First-principles data

Within r2SCAN+rVV10, atomic O adsorbed on Pt(111), with a quarter layer of O in fcc hollows (2×2) (adsorbate loading of 0.94 per nm²) is found to have a shortest bond from adsorbate O to surface Pt of 2.00 Å.